First-principles data

Task: estimate the PBE0-D3(BJ)//ωB97X-D3(BJ) result for dissociative ionization of gaseous GeF$_4$(NH$_3$) to GeF$_4$⁺ + NH$_3$ + 2e⁻ by electron impact (remark: not checked against measurements).
Answer: thermodynamic threshold energy at 0 K 15.25 eV

Q: What does CCSD(T)//ωB97X-D3(BJ) give for the gas-phase dissociative ionization e⁻ + EtPO3H2 → CH2P(O)(OH)2 + CH3⁺ + 2 e⁻ (parent molecule: ethylphosphonic acid) (remark: not checked against measurements)?
A: The thermodynamic threshold energy at 0 K is 13.64 eV.

Q: What does r2SCAN-D4//ωB97X-D3(BJ) give for the gas-phase dissociative electron attachment e⁻ + Si(iBu)F3 → SiF3⁻ + iBu (remark: not checked against measurements)?
A: The thermodynamic threshold energy at 0 K is 1.73 eV.

Q: What does ωB97M-V//ωB97X-D3(BJ) give for the gas-phase dissociative ionization e⁻ + CrOCl3 → CrOCl2 + Cl⁺ + 2 e⁻ (remark: not checked against measurements)?
A: The thermodynamic threshold energy at 0 K is 14.97 eV.